Calculated properties

film of half-Heusler VFeSb(100) on cubic Mg3NF3(100) by r2SCAN+rVV10 => work of separation per unit area 1.57 J/m2, minimum interfacial distance 1.85 Å, interface dipole (ID) 0.93 eV